Calculated properties

r²SCAN run on tetragonal Tl2HgGeTe4 (I-42m), (100)-oriented surface, film thickness 4.2 Å finished: surface energy = 0.23 J/m2
LDA run on tetragonal Sc4Ge2O (I4/mmm), (100)-oriented surface, film thickness 6.2 Å (remark: doubtful: it includes the strain energy of another functional's geometry) finished: surface energy = 1.56 J/m2
r²SCAN+rVV10 run on hexagonal Y2Zn6Ge3 (P-62m), (10-10)-oriented surface, film thickness 6.5 Å (remark: doubtful: it includes the strain energy of another functional's geometry) finished: surface energy = 1.28 J/m2
optB88-vdW run on Sr3CaZn2 (P4/mmm), (110) surface, 8.2 Å film finished: surface energy = 0.80 J/m2